First-principles data

crystal, system, functional, remark, ΔE_overall per atom removed [eV]
HfF4 (100), "reaction Hf* + 4 F* + 2 CH3CN(g) → Hf vacancy + HfF4(CH3CN)2(g) at a top Hf atom (originally bonded to 6 F), 1.52 nm² cell", HSE06-D3(BJ)//r2SCAN+rVV10, not checked against measurements, 1.97